Calculated properties

CdI2-type VI2 (P-3m1), -1.5% uniaxial strain along [1-100] by HSE06+D3 (remark: without LO-TO splitting) → highest phonon wavenumber at q = 0 (without LO–TO splitting) 215 cm^-1
triclinic BaBTe$_{3}$ (No. 1) by AM05 → m$_{e}$* 0.92 m₀
monoclinic Cd$_{3}$Hg$_{3}$Se$_{2}$Te$_{4}$ (No. 8) by DFT-r2SCAN → a 16.82 Å, length of lattice vector b 4.548 Å, unit cell dimension c 10.81 Å, theoretical density 6.705 g cm⁻³, average nearest-neighbour interatomic distance 2.741 Å, conventional unit-cell parameter β 105.7 degrees
Li2TlAlSe4 (I-4) by vdW-DF-C09 → reciprocal of the direction-averaged inverse hole effective mass 0.477 m₀, Hill shear modulus 12.77 GPa, Young's modulus E in the Hill approximation 33.98 GPa, elastic modulus C$_{11}$ 42.16 GPa, elastic modulus C$_{12}$ 25.49 GPa
1T-VSe$_{2}$, +1% [0001] uniaxial strain by DFT (LDA) → density of states N(E) averaged over approximately E$_{F}$ ± 0.2 eV 0.739 states/eV per atom, ⟨v$_{F}$⟩ 3.298 10⁵ m/s, largest local magnetic moment (spin contribution) 0.000 μB
PdGe (P213), at 10 GPa by DFT-PBEsol → frequency of the lowest Γ-point optical mode (negative values denote imaginary frequencies) 70.12 cm^-1
tetragonal YHfRuAg (No. 99) by DFT-PBEsol → Debye temperature Θ$_{D}$ from the average sound velocity 259.1 K
orthorhombic YZn$_{2}$AlSi (No. 44) by HSEsol → bulk modulus B$_{0}$ 94 GPa